Task: estimate the transition-state theory on r2SCAN+rVV10 result for the reaction [C2H2N3]* + Mo(CO)6 → [C2H2N3]Mo(CO)5* + CO at a full inhibitor layer of 1,2,4-triazole (bound by triazole + NH2* → C2H2N3* + NH3; 3.4 per nm²) on amorphous Si3N4 with 4.3 NH2 and 4.3 NH per nm² (1.16 nm² cell, gas at 10 Pa) (remark: not checked against measurements; its edge-sharing tetrahedra may be unusually reactive; one patch of a glass that a learned potential made; the slab has a lower form; with estimated vibrations).
Answer: log10 of the net rate per site in s⁻¹, ignoring competing reactions (150 °C) -7.9, log10 of the net rate per site in s⁻¹, ignoring competing reactions (250 °C) -6.3 and log10 of the net rate per site in s⁻¹, ignoring competing reactions (350 °C) -5.2

Task: estimate the HSE06 hybrid DFT result for tellurium-doped ZrO2, monoclinic P21/c polymorph, 12.5% cation-site doping (fully relaxed, single Zr28Te4O64 SQS).
Answer: mean static permittivity (at fixed strain) 24.9, lowest principal static permittivity (at fixed strain) 18.8, middle principal static permittivity (at fixed strain) 23.8 and highest principal static permittivity (at fixed strain) 32.2

Task: estimate the PBEsol on rescaled r2SCAN geometries result for a single H atom inserted into amorphous Ir45Ta55 (in one cell, at the highest saddle of the easiest endless path, with nearby atoms Ir 1.68, Ta 1.88, Ta 1.91 Å away, without zero-point energy) (remark: the same calculation in r2SCAN missed its lab check on diffusion barriers; for H in metallic glasses such barriers are mostly above the measured ones; a learned potential made the glass).
Answer: activation energy of permeation (per atom, from H2 gas) 0.38 eV and activation energy of diffusion 1.04 eV

Q: What does r2SCAN with semicore states give for an O atom (bonded to 2 In, 1 Ga and 1 Zn at 1.90 to 2.40 Å) in In-Ga-Zn oxide (amorphous, 2:1:2 metal atomic ratio) (sample 3, generated by quenching, no defect introduced) (remark: such values missed their lab check; a learned potential made the glass)?
A: The quadrupole coupling C_Q of ¹⁷O is 1.09 MHz.

Task: estimate the PBEsol (partly with r2SCAN force constants) + T-matrix and Boltzmann transport result for a K_C center in 3C-SiC (charge state +3, free-carrier scattering neglected) (remark: the same calculation in r2SCAN missed its lab check on dopants that give free carriers; the defect's scattering is probably a little low; may not be converged in the phonon mesh; from a small supercell, whose images affect the defect strongly).
Answer: threshold defect concentration (lowering the lattice thermal conductivity at 300 K by 10%) 3.6e+18 cm⁻³ and threshold defect concentration (lowering the lattice thermal conductivity at 300 K by 50%) 5.4e+19 cm⁻³

Q: What does LAK give for AuCd3 (P63cm) (r2SCAN structure)?
A: The ballistic conductance per area (across the (0001) plane) is 0.412 ×10¹⁵ S/m², the ballistic conductance per area (across the (10-10) plane) is 0.476 ×10¹⁵ S/m², the ballistic conductance per area (across the (11-20) plane) is 0.490 ×10¹⁵ S/m² and the ballistic conductance per area (across the (10-11) plane) is 0.474 ×10¹⁵ S/m².

Q: What does LC-ωPBE-D3(BJ)/SMD//B3LYP-D4 give for the aqueous cleavage of the Hf-O bond of Hf(OH)3-OAl(OH)2(H2O) (a cluster model of doped or mixed HfO2) by H3PO4 (pathway with the entering group first bound to the metal, at 1 M etchant with 3 more explicit waters) (remark: this method missed its lab check; includes the metal's uptake of water; the metal may hold too few waters; forms with a further bridge, which can be much lower, were left out)?
A: The Gibbs energy of the reactant complex relative to the separated reactants (25 °C) is -33.5 kJ/mol, the Gibbs energy of the first intermediate relative to the separated reactants (with the bond whole and a new group other than water on the metal, 25 °C) is -74.5 kJ/mol, the Gibbs energy of the second transition state relative to the separated reactants (H transfer, 25 °C) is -53.5 kJ/mol, the Gibbs energy of the second intermediate relative to the separated reactants (with the bond whole and a new group other than water on the metal, 25 °C) is -123.4 kJ/mol, the Gibbs energy of the third transition state relative to the separated reactants (Hf-O breaks, 25 °C) is -61.7 kJ/mol and the Gibbs energy of the product complex relative to the separated reactants (25 °C) is -68.3 kJ/mol.

Q: What does HSE06 hybrid DFT give for Hf on Mo's site in 3R-MoS2 (R3m)?
A: The distance from the Hf atom to its nearest neighbour, S (charge -1) is 2.49 Å, the displacement of the Hf atom from the lattice site (charge -1) is 0.02 Å, the distance from the Hf atom to its nearest neighbour, S (charge -2) is 2.49 Å and the displacement of the Hf atom from the lattice site (charge -2) is 0.00 Å.

Q: What does rev-vdW-DF2 give for hexafluorobutadiene adsorbed on bare cubic TaN(100), distorted (coverage 0.65 per nm², reacted: split into C4F2 (on N and Ta) and 4 × F (on Ta), 4 C-F bonds opened) (remark: the same calculation in r2SCAN+rVV10 missed its lab check; the thin slab distorts; the surface is metastable, as it has a lower form; other products may be lower)?
A: The reactive adsorption energy from the gas (negative if exothermic) is -8.72 eV.

Task: estimate the r2SCAN+rVV10 result for the reaction SiMe2(nBu)(NMe2) → SiMe2(nBu)* + NMe2* (SiMe2(nBu)(NMe2) = butyl(dimethylamino)dimethylsilane) on amorphous HfO2 surface bearing 6.7 OH groups per nm² (A = 1.19 nm² per cell) (remark: not checked against measurements; one patch of a glass that a learned potential made).
Answer: reaction energy (from the separated reactants to the adsorbed products) 0.22 eV

Q: What does r2SCAN meta-GGA give for an O atom (bonded to 4 Zn; 3.78 Å from the defect) at interstitial H (charge -1; as a hydroxyl; nearest metals In at 2.3 Å, Zn at 2.4 Å, Zn at 2.6 Å, In at 2.7 Å and Zn at 2.7 Å) in In-Zn-O in the amorphous phase (In:Zn at. ratio 1:3) (remark: such values missed their lab check; a learned potential made the glass; it may ionize in a larger cell; metals trap two of the electrons, and in HSE06 such forms are almost never as stable as charge +1)?
A: The quadrupole coupling C_Q of ¹⁷O is 5.56 MHz and the field-gradient asymmetry η is 0.12.

Q: What does r2SCAN+rVV10 give for the reaction BH3(g) + H* → BH2* + H2(g) (exchange with a surface group; the two bonds swap partners) at a surface Si atom on H-covered Si(110) (1.25 nm² cell)?
A: The length of the new B-Si bond in the product is 1.96 Å.